Simulation summary

AM05 run on CaBaPBr (space group No. 160) finished: E_form = -1.70 eV/atom
PET-OMAD-S (machine-learned potential) run on PtPdTi (space group No. 194) finished: E_form = -0.80 eV/atom
SevenNet-l3i5 (machine-learned potential) run on CaEu4Ba (space group No. 123) finished: E_form = 0.01 eV/atom
r²SCAN run on NiNa2Br5 (space group No. 107) (remark: doubtful: it relaxed to a cell whose proportions differ from the given one's by over 8%) finished: E_form = -1.13 eV/atom